Computed values

compound; symmetry; system; functional; remark; result
Ti (titanium); No. 194; F bound to a monovacancy, F next to 5 Ti, including the vacancy's formation, F taken from F2 gas; RPBE on rescaled r2SCAN geometries; not checked against measurements; "dissolution energy neglecting zero-point vibrations -1.68 eV; zero-point-corrected dissolution energy (zero-point term from r²SCAN) -1.65 eV"
single Co adatom on 1 ML pseudomorphic Ru/Ta(110); -; -; transition-state theory on RPBE; "not checked against measurements; it's partly embedded in the top layer; functionals disagree on its spin; the clean slab's structure differs between functionals; the added element's arrangement is assumed; the prefactor is assumed, and may be tenfold off"; "jump rate per path along the easiest diffusion direction at 25 °C 12000 s⁻¹; jump rate per path along the easiest diffusion direction at 100 °C 860000 s⁻¹; jump rate per path along the easiest diffusion direction at 250 °C 1.2e+08 s⁻¹; jump rate per path along the easiest diffusion direction at 400 °C 2e+09 s⁻¹"